Simulation summary

[vdW-DF-cx] monoclinic AlGaS2F2 (Pm): mixing energy relative to GaSF and AlSF in the P3m1 structure = 0.820 meV/atom